Q: What does r2SCAN give for Ba3Ta4O12 (Im-3m)?
A: The bulk modulus K is 204 GPa.

Task: estimate the r2SCAN+rVV10 result for rhombohedral YIn3Se4 (R-3m).
Answer: Bader volume averaged over Y sites 15.2 Å³, Bader volume averaged over In sites 24.3 Å³ and Bader volume averaged over Se sites 31.9 Å³

Task: estimate the r2SCAN result for tetragonal Mg3TaPt4 (P4/mmm).
Answer: product of resistivity and electron mean free path along the least favourable axis 14.0 ×10⁻¹⁶ Ω m²

Task: estimate the r2SCAN result for orthorhombic TaRu3P2 (Pmc21).
Answer: Bader volume averaged over Ta sites 12.7 Å³, Bader volume averaged over Ru sites 14.4 Å³ and Bader volume averaged over P sites 12.8 Å³

Task: estimate the r2SCAN+rVV10 result for Cs2CaGeCl6 (Fm-3m).
Answer: volume per atom 30.1 Å^3/atom

Task: estimate the r2SCAN+U result for triclinic MnVF6 (P-1).
Answer: magnitude of the V quadrupole coupling constant 13.7 MHz and highest V NQR frequency 2.92 MHz

Q: What does r2SCAN+U give for tetragonal Cs2TlVOF5 (I4mm)?
A: The μ_0M_s is 0.060 T.

Q: What does r2SCAN give for tetragonal Y2Pt3CuSi4 (P-4m2)?
A: The intensity reflection coefficient at 450 nm is 38 %, the intensity reflection coefficient at 550 nm is 40 %, the intensity reflection coefficient at 633 nm is 53 % and the intensity reflection coefficient at 650 nm is 55 %.